| compound | space group | case | functional | result |
|---|---|---|---|---|
| HfZrGe2O8 | Pmm2 | - | PBE | average electron effective mass 0.44 m0 |
| AgCuIn4 | I422 | +3% uniaxial strain parallel to [001] | PET-MAD-S 1.6 (machine-learned potential) | strain energy per atom 2.899 meV per atom; uniaxial tensile stress (negative in compression) 1.469 GPa |